Calculated properties

A Ga atom (bonded to 4 O at 1.84 to 1.91 Å) in amorphous In-Ga oxide (In:Ga = 1:1) (defect-free, quenched sample 2) was studied in LAK on r2SCAN geometries (remark: such values missed their lab check; a learned potential made the glass), where its ⁷¹Ga quadrupolar coupling constant C_Q equals 12.5 MHz.
Within HSE06 on r2SCAN geometries, a Ga atom (bonded to 4 O; 3.77 Å from the defect) at an O vacancy holding one H (charge -1; as H on metal; the missing O was bonded to 2 Ga and 1 Zn; nearest metals Ga at 1.4 Å, Ga at 1.4 Å, Zn at 1.9 Å, Ga at 3.8 Å and In at 3.8 Å) in low-density a-InGaZnO4 (ρ = 5.24 g/cm³) (remark: such values missed their lab check; a learned potential made the glass; metals trap two of the electrons, and in HSE06 such forms are almost never as stable as charge +1) is found to have a ⁷¹Ga quadrupolar coupling constant C_Q of -15.8 MHz.
Within r2SCAN, a Ga atom (bonded to 4 O; 2.88 Å from the defect) at an O vacancy holding one H (charge +1; as H on metal; the missing O was bonded to 1 In, 1 Ga and 2 Zn; nearest metals Zn at 1.9 Å, In at 2.0 Å, Ga at 2.9 Å, Zn at 3.5 Å and Zn at 3.6 Å) in a-InGaZnO (In:Ga:Zn = 5:1:6) (remark: such values missed their lab check; a learned potential made the glass; includes a lasting rearrangement of the glass) is found to have a ⁷¹Ga quadrupolar coupling constant C_Q of 22.5 MHz and a η (EFG) of 0.55.
A Ga atom (bonded to 4 O at 1.79 to 1.87 Å) (the higher in coupling of 2 such) in a-InGaZnO (In:Ga:Zn = 2:1:2) (pristine structure from quench run 4) was studied in r2SCAN with semicore states (remark: such values missed their lab check; a learned potential made the glass), where its ⁷¹Ga quadrupolar coupling constant C_Q equals -14.4 MHz.
Within r2SCAN, a Ga atom (bonded to 4 O at 1.80 to 2.00 Å) in amorphous Ga-Zn oxide (Ga:Zn = 2:1) (defect-free, quenched sample 2) (remark: such values missed their lab check; a learned potential made the glass) is found to have a ⁷¹Ga quadrupolar coupling constant C_Q of 23.3 MHz and a η (EFG) of 0.49.
Within LAK on r2SCAN geometries, a Ga atom (bonded to 5 O at 1.87 to 2.06 Å) in Ga2O3 (amorphous) (pristine structure from quench run 1) (remark: such values missed their lab check; a learned potential made the glass) is found to have a ⁷¹Ga quadrupolar coupling constant C_Q of -11.3 MHz.
A Ga atom (bonded to 4 O at 1.84 to 1.85 Å) in amorphous In-Ga-Zn oxide (In:Ga:Zn = 1:3:2) (defect-free, quenched sample 7) was studied in HSE06 on r2SCAN geometries (remark: such values missed their lab check; a learned potential made the glass), where its ⁷¹Ga quadrupolar coupling constant C_Q equals 9.2 MHz.
A Ga atom (bonded to 4 O at 1.84 to 1.87 Å) (the higher in coupling of 2 such) in a-GaZnO (Ga:Zn = 5:1) (pristine structure from quench run 2) was studied in LAK on r2SCAN geometries (remark: such values missed their lab check; a learned potential made the glass), where its ⁷¹Ga quadrupolar coupling constant C_Q equals 13.4 MHz.